First-principles data

According to transition-state theory on ωB97M-V//r2SCAN+rVV10, bis(cyclopentadienyl)ruthenium adsorbed on SiO2(101) (α-cristobalite, 4.9 single SiOH/nm²) (1.63 nm² periodic slab, gas held at 10 Pa) (remark: not checked against measurements) has a common logarithm of the fraction of sites occupied by the intact molecule at equilibrium at 250 °C, disregarding reactions of -5.2. At the rev-vdW-DF2//r2SCAN+rVV10 level, the reaction [C6H6N]* + Hf(NMe2)4 → NMe2* + [C6H6N]Hf(NMe2)3 (Hf(NMe2)4 = tetrakis(dimethylamido)hafnium) at a full inhibitor layer of aniline (bound by aniline → C6H6N* + ½ H2; 3.9 per nm²) on clean Cu(100) surface (cell footprint 1.01 nm²) (remark: not checked against measurements; a surface atom is drawn up, over an unknown barrier) shows a reaction energy to the adsorbed products, relative to the separated reactants of 0.99 eV. According to transition-state theory on rev-vdW-DF2//r2SCAN+rVV10, tricarbonyl(trimethylenemethane)ruthenium adsorbed on Si(100)-(2×1):OH,H (one pair per dimer, OH confined to one side of the dimer row) (1.18 nm² periodic slab, gas held at 10 Pa) (remark: not checked against measurements) has a common logarithm of the fraction of sites occupied by the intact molecule at equilibrium at 250 °C, disregarding reactions of -9.3. At the r2SCAN+rVV10 level, the reaction [C4H9S]* + Si2Cl6 → Cl* + [C4H9S]Si(SiCl3)Cl2 at a full inhibitor layer of butanethiol (bound by BuSH → C4H9S* + ½ H2; 6.1 per nm²), less one molecule per cell, on clean W(110) surface (cell footprint 1.48 nm²) (remark: not checked against measurements; the reference layer relaxed to a lower form) shows a reaction energy from the separated reactants to the separated products of 0.87 eV. At the transition-state theory on rev-vdW-DF2//r2SCAN+rVV10 level, the reaction [C2H4S2]H* + Hf(NMe2)4 → [C2H4S2]Hf(NMe2)3* + HNMe2 (Hf(NMe2)4 = tetrakis(dimethylamido)hafnium) at a full inhibitor layer of 1,2-ethanedithiol (bound by ethanedithiol + OH* → C2H5S2* + H2O; 3.3 per nm²) on a-HfO2 with an OH site density of 6.7 sites/nm² (1.19 nm² periodic slab, gas held at 10 Pa) (remark: not checked against measurements; one patch of a glass that a learned potential made; with estimated vibrations) shows an Arrhenius activation energy referenced to the adsorbed state at 250 °C of 0.23 eV, a log10[k(250 °C)/s⁻¹] for the adsorbed precursor state reacting of 10.9, a common logarithm of the rate coefficient for the reverse process (per second) at 250 °C of 8.7 and a log10 of the reaction probability at 250 °C of -3.6. At the r2SCAN+rVV10 level, the reaction F* + MoCl5 → Cl* + MoFCl4 on TiN(111) slab with F adatoms filling all the positions that would continue the N sublattice (cell footprint 0.93 nm²) (remark: this method missed its lab check on barriers; an approximate top, which may be no true saddle) shows an activation barrier relative to the adsorbed state of 0.92 eV and a transition-state level, with the zero of energy at the separated reactants of 0.07 eV. According to transition-state theory on rev-vdW-DF2//r2SCAN+rVV10, tricarbonyl(trimethylenemethane)ruthenium adsorbed on a full inhibitor layer of benzoic acid (bound by PhCOOH → C7H5O2* + ½ H2; 1.9 per nm²), less one molecule per cell, on clean Ru(0001) surface (cell footprint 1.57 nm²) (remark: not checked against measurements; with estimated vibrations) has an activation energy for molecular desorption from the Arrhenius equation at 250 °C of 3.38 eV, a common logarithm of k_des in s⁻¹ for the molecularly adsorbed species leaving intact at 150 °C of -22.1, a common logarithm of k_des in s⁻¹ for the molecularly adsorbed species leaving intact at 250 °C of -14.4 and a common logarithm of k_des in s⁻¹ for the molecularly adsorbed species leaving intact at 350 °C of -9.2. At the rev-vdW-DF2//r2SCAN+rVV10 level, the reaction RuCp2 → C10H9Ru* + H* (by C-H scission; RuCp2 = bis(cyclopentadienyl)ruthenium) on bare TiC(100) slab (cell footprint 1.21 nm²) (remark: not checked against measurements) shows a ΔEr for forming the adsorbed products from the non-interacting reactants, with the surface annealed of -1.25 eV. At the transition-state theory on optB88-vdW//r2SCAN+rVV10 level, the reaction C5H7O2* + H* → Hacac at a full inhibitor layer of acetylacetone (enol) (bound by Hacac + OH* → C5H7O2* + H2O; 2.5 per nm²) on disordered RuO2 adlayer on Ru(0001) with surface OH coverage of 3.8 per nm² (model of native RuOx on Ru) (cell footprint 1.57 nm²) (remark: r2SCAN+rVV10 missed its lab check on layers' densities and losses; its electronic state is in doubt; one patch of a glass that a learned potential made; other bonds change too) shows an Arrhenius-form activation energy for release of the gaseous product from the surface at 250 °C of 1.03 eV and a base-10 logarithm of the product desorption rate constant in s⁻¹ at 250 °C of 9.7. At the transition-state theory on r2SCAN+rVV10 level, tricarbonyl(trimethylenemethane)ruthenium adsorbed on a full inhibitor layer of pinacolborane (bound by HBpin + H* → BC6H12O2* + H2; 1.7 per nm²) on non-crystalline Si3N4 with 4.3 surface NH2 and 4.3 surface NH per square nanometer (1.16 nm² periodic slab, gas held at 10 Pa) (remark: not checked against measurements; one patch of a glass that a learned potential made; the slab has a lower form; with estimated vibrations) shows a common logarithm of the fraction of sites occupied by the intact molecule at equilibrium at 250 °C, disregarding reactions of -9.1. According to transition-state theory on HSE06-D3(BJ)//r2SCAN+rVV10, the reaction Mo(CO)6 → Mo(CO)5* + CO at a full inhibitor layer of octylphosphonic acid (bound by OctPO3H2 → OctPO3H2*; 4.5 per nm²) on a-Al2O3 with an OH site density of 7.2 sites/nm² (1.11 nm² periodic slab, gas held at 10 Pa) (remark: not checked against measurements; a structure isn't fully relaxed; from a constrained structure, not a true saddle; one patch of a glass that a learned potential made; the reference layer relaxed to a lower form; the slab has a lower form; with estimated vibrations) has a log10[k(250 °C)/s⁻¹] for the adsorbed precursor state reacting of -56.8. According to transition-state theory on r2SCAN+rVV10, H2O adsorbed on a full inhibitor layer of pyridine (bound by pyridine → C5H4N* + ½ H2; 4.2 per nm²) on clean Pt(111) surface (1.67 nm² periodic slab, gas held at 10 Pa) (remark: this method missed its lab check on layers' densities and losses) has a common logarithm of the fraction of sites occupied by the intact molecule at equilibrium at 250 °C, disregarding reactions of -7.8. According to rev-vdW-DF2//r2SCAN+rVV10, the reaction Hf(NEtMe)4 → C12H31HfN4* + H* (by C-H scission, with the H going to the surface's N; Hf(NEtMe)4 = tetrakis(ethylmethylamido)hafnium) on bare c-TaN(100) (distorted) (cell footprint 1.54 nm²) (remark: not checked against measurements; a structure isn't fully relaxed; its electronic state is in doubt; the ideal slab's distortion is peculiar to this cell) has a ΔEr for forming the adsorbed products from the non-interacting reactants, with the surface annealed of -3.55 eV. At the transition-state theory on optB88-vdW//r2SCAN+rVV10 level, the reaction [C6H5N]H* + CoCp(CO)2 → [C6H5N]Co(CO)2* + CpH (CoCp(CO)2 = dicarbonyl(cyclopentadienyl)cobalt) at a full inhibitor layer of aniline (bound by aniline → C6H6N* + ½ H2; 2.0 per nm²), less one molecule per cell, on bare Co(0001) (1.47 nm² cell, gas at 10 Pa) (remark: not checked against measurements; other bonds change too; with estimated vibrations) shows a log10[k(250 °C)/s⁻¹] for the adsorbed precursor state reacting of 1.8. At the transition-state theory on rev-vdW-DF2//r2SCAN+rVV10 level, (1,3-cyclohexadiene)(p-cymene)ruthenium adsorbed on hydroxylated m-ZrO2(-111), bridging OH coverage 4.5 nm⁻² (cell footprint 1.33 nm²) (remark: not checked against measurements) shows an activation energy for molecular desorption from the Arrhenius equation at 250 °C of 0.83 eV, a common logarithm of k_des in s⁻¹ for the molecularly adsorbed species leaving intact at 150 °C of 8.8, a common logarithm of k_des in s⁻¹ for the molecularly adsorbed species leaving intact at 250 °C of 10.7, a common logarithm of k_des in s⁻¹ for the molecularly adsorbed species leaving intact at 350 °C of 12.0 and a common logarithm of k_des in s⁻¹ for the molecularly adsorbed species leaving intact at 450 °C of 12.9.